| Crystal | Space group | Theory | Change in cohesive energy on going from DFT to auxiliary-field QMC [eV atom⁻¹] |
|---|---|---|---|
| wurtzite-derived Zn2PN3 | - | AFQMC on cohesion (against r2SCAN) | 0.02 |
| Be2MgS3 | Cc | AFQMC on cohesion (against r2SCAN) | 0.00 |
| delafossite AlAgO2 | R-3m | AFQMC on cohesion (against r2SCAN) | -0.05 |
| MgBeSe2O8 | P-4 | AFQMC on cohesion (against r2SCAN) | -0.03 |
| GaAuCd2S4 | I-42m | AFQMC on cohesion (against r2SCAN) | 0.08 |
| HgRb2P | R-3m | AFQMC on cohesion (against r2SCAN+rVV10) | -0.13 |
| monoclinic ZrO2 | P21/c | AFQMC on cohesion (against r2SCAN) | 0.14 |
| NaBrO3 | R3c | AFQMC on cohesion (against r2SCAN) | -0.02 |
| Be3SiO4 | C222 | AFQMC on cohesion (against r2SCAN) | -0.10 |
| Be2CON2 | Pmc21 | AFQMC on cohesion (against r2SCAN) | -0.09 |
| zinc-blende GeSi | - | AFQMC on cohesion (against r2SCAN+rVV10) | -0.05 |
| MoAgTlS4 | I-4 | AFQMC on cohesion (against r2SCAN+rVV10) | -0.05 |